* orthorhombic SnCs₂I₄ [Cmce], reaction: release_I: the RPA on a reaction (on r²SCAN's orbitals) ΔE_rxn for release of solid I at the RPA level 0.80 eV per I atom
* Cd2SeI2 [P-3m1], reaction: release_I: the RPA on a reaction (on r²SCAN's orbitals) ΔE_rxn for release of solid I at the RPA level 0.94 eV per I atom